Simulation summary

| Formula | Symmetry | Case | Method | Remark | Result | lab value |
|---|---|---|---|---|---|---|
| CdZn2S3 | P31m | (10-10) surface, 17.5 Å film | DFT (r2SCAN) | - | CBM depth below vacuum 3.7 eV | - |
| MgSc2In | Pmmm | neutral In vacancy, 32-atom cell, from the pure elements | DFT (PBEsol) | - | formation energy 2.6 eV | - |
| ordered HgS0.25Te0.75 | #115 | - | DFT (r2SCAN) | - | ΔEf -0.2 eV per atom | - |
| TiPt intermetallic | #123 | neutral O interstitial (O_i), 32-atom cell | DFT (r2SCAN) | - | maximum change in position of a host atom 0.297 Å | - |
| LiTlSe2 (lithium thallium selenide) | #122 | (110) face, 4.2 Å film | hybrid DFT (HSE06) | - | CBM depth below vacuum 4.0 eV | - |
| YZr3 | P63/mmc | (10-10) surface, 11.4 Å film | DFT (r2SCAN) | - | mean NN distance 3.155 Å; height difference between the highest and lowest nuclei in the film 9.808 Å; min. internuclear distance 3.100 Å | - |
| KInS (potassium indium sulfide) | #63 | (001) face, 15.0 Å film | TM | - | IP 3.6 eV | - |
| PtCs2Cl2Br2 | #25 | - | DFT (PBEsol) | - | static dielectric constant ε0 5 | - |
| Hf3PtSe8 (hafnium platinum selenide) | #12 | two-dimensional (2D) nanosheet, 1 layer | HSE06+D3 | - | calculated minimum direct band gap 1.315 eV | - |
| W3Ta2S8Se2 | #8 | two-dimensional (2D) nanosheet, 1 layer | DFT (LDA) | doubtful: it includes the strain energy of another functional's geometry | ΔEf -1.0 eV per atom | - |
| CaAg2In | Fm-3m | (110) surface, 7.3 Å film | DFT (PBEsol) | doubtful | density of states within about 0.2 eV of the Fermi energy 0.425 states/eV per atom | - |
| Rb2AgBiCl6 (rubidium silver bismuth chloride) | #87 | O-for-Cl substitution (O_Cl) (4-fold site), 1 in 18 | DFT (PBEsol) | - | ΔE_sub 1.3 eV | - |
| MgZr2Rh intermetallic | #99 | (110) face, 9.1 Å film | v2-sregTM | - | work function φ 4.0 eV | - |
| Sr2Pt4Zn3In intermetallic | #115 | Sn-for-In substitution (Sn_In), 1 in 4 | hybrid DFT (HSE06) | - | density of states within about 0.4 eV of the Fermi energy 0.302 states/eV per atom | - |
| Al7P4As3 | #146 | - | DFT (PBEsol) | - | K0 80 GPa | - |
| BaPd2InAl intermetallic | #129 | (100) face, 6.8 Å film | DFT (PBEsol) | - | surface energy per unit area 0.9 J m⁻² | - |
| Nb2Mo3 | R-3m | neutral Nb vacancy, 35-atom cell, Nb-rich | hybrid DFT (HSE06) | doubtful: it includes the strain energy of another functional's geometry | formation energy 5.0 eV | - |
| MoRuRhCo | Pmm2 | - | DFT (PBEsol) | - | average bond length from Rh to its 12 closest atoms 2.638 Å | - |
| Y2Rh3Ge (yttrium rhodium germanide) | #166 | La-for-Y substitution (La_Y), 1 in 8 | hybrid DFT (HSE06) | - | ΔE_sub 0.3 eV | - |
| orthorhombic platinum monosilicide | #62 | Zr-for-Pt substitution (Zr_Pt), 12.5% Zr | hybrid DFT (HSE06) | - | density of states within about 0.4 eV of the Fermi energy 0.278 states/eV per atom | - |
| wurtzite cadmium(II) telluride(10-10) | #186 | 7.9 Å film | DFT (LDA) | - | IP 5.5 eV | CdTe (F-43m): ionisation energy 5.7 eV |
| Zr4InGe (zirconium indium germanide) | #124 | neutral Ge-site vacancy (V_Ge), 24-atom cell, from the pure elements | hybrid DFT (HSE06) | doubtful: it includes the strain energy of another functional's geometry | formation energy 3.6 eV | - |
| Co4Ni | C2/m | - | DFT (PBEsol) | - | min. internuclear distance 2.436 Å | - |
| Ba2FeTaO6 (barium iron tantalate) | #123 | - | DFT (r2SCAN) | not the ground state | density of states within about 0.4 eV of the Fermi energy 0.134 states/eV per atom; DOS spin polarization near EF -61.65 %; maximum atom-resolved spin moment 3.981 μ_B | - |